GeSiO4 (Pc), (010) surface, 21.2 Å film by DFT (PBEsol) => ionization potential (IP) 8.05 eV
trigonal CoCl3 (P-31m), free-standing 2D crystal, 2 ML by rVV10 => ionization potential (IP) 6.72 eV
monoclinic Ba2AlSiP (P2_1/m), (010)-oriented surface, 4.3 Å thick by HSE12 => ionization potential (IP) 2.24 eV
trigonal CsPbBiCl6 (P312), (11-20)-oriented surface, 14.6 Å thick by DFT (PBEsol) => ionization potential (IP) 6.78 eV